First-principles data

At the HISS level, Cd2Be2SeTe3 in Fmm2 shows a calculated energy band gap of 2.5 eV. According to HSE06, Ta2Ag in P4/nmm has a calculated energy band gap of 0.0 eV. At the PET-MAD-S 1.6 (machine-learned potential) level, GaCa3N3 in P4/mmm shows a lowest Γ-point phonon frequency excluding acoustic modes (imaginary reported as negative) of 111.9 cm-1. At the MS-PBEl level, ZnRb2F6 in Fm-3m shows a volume of 19 Å³/atom. At the PBEsol level, Be3Zn3TeSe5 in Cm (remark: doubtful: it relaxed to a cell whose proportions differ from the given one's by over 8%) shows a volume of 20 Å³/atom. According to SevenNet-0 (machine-learned potential), Cu2CaP4 in I4/mmm has a formation enthalpy of -0.4 eV per atom. At the MACE-MPA-0 (machine-learned potential) level, Al2ZnW in I4/mmm shows a K_0 of 149 GPa. According to r2SCAN, Ga2Co3Ge in Cmmm has a formation enthalpy of -0.1 eV per atom. At the r2SCAN level, Ga5PSb4 in R3m shows a volume of 27 Å³/atom. According to r2SCAN, CdMgSTe in P3m1 (+1% [0001] uniaxial strain) has an energy difference ΔE with respect to the unstrained lattice of 0.535 meV/atom and a uniaxial stress (tension positive) of 0.594 GPa. At the OFR2 level, InZrSc in I4mm shows a formation enthalpy of -0.3 eV per atom. At the mTASK level, Ag3Cs2H5 in C2/m shows a reciprocal of the direction-averaged inverse hole effective mass of 1.400 m_e.